Formula	Space group	System	Functional	Remark	Electron effective mass [electron masses]	expt.
CsInTi<sub>2</sub>O<sub>6</sub>	I-42m, tetragonal	under 4 GPa	PW91	-	0.43	-
Sc<sub>4</sub>InAlN<sub>6</sub>	Cm, monoclinic	under +3.6% shear between [100] and [010]	GGA-PBEsol	doubtful	0.42	-
AsBiO4	Cmcm	-	WC	-	0.49	-
CSi<sub>3</sub>O<sub>8</sub>	P3m1, trigonal	-	LDA	doubtful	0.68	-
In4TeSeS2	-	sheet	GGA-PBE	-	0.21	-
CaNb2O6	Fm-3m	-	PBE+U	-	0.38	-
YGa<sub>2</sub>Al<sub>3</sub>N<sub>6</sub>	P3m1, trigonal	-	RPBE	-	0.26	-
Ge<sub>3</sub>Si<sub>7</sub>	Imm2, orthorhombic	+1.5% equibiaxial strain in (001)	revTPSS	doubtful: the gap is so narrow that the bands may be inverted	0.26	-
TiBr<sub>2</sub>	-	2D form	WC	doubtful: the gap is so narrow that the bands may be inverted	1.15	-
Sc<sub>2</sub>YGaN<sub>4</sub>	Pmmm, orthorhombic	-	WC	doubtful	0.22	-
cinnabar (HgS)	P3221	-3% biaxial strain in the (0001) plane, other dimensions held	r²SCAN	-	0.51	unstrained HgS (β, F-43m): electron mass 0.028 m_e
GaBP2	P3m1	-	PW91	-	0.32	-
MgZn<sub>2</sub>Te<sub>3</sub>	Imm2, orthorhombic	-	LDA	-	0.11	-
Pb<sub>2</sub>ZrTiO<sub>6</sub>	I4mm, tetragonal	under uniaxial strain of +0.5% in the [001] direction	GGA-PBE	doubtful	0.95	-
AlB<sub>5</sub>N<sub>6</sub>	P-62m, hexagonal	under uniaxial strain of -4.5% in the [1-100] direction	GFN1-xTB (tight binding)	doubtful	1.21	-
BaCaMgTeO<sub>6</sub>	F-43m, cubic	-	GGA-PBE	-	0.35	-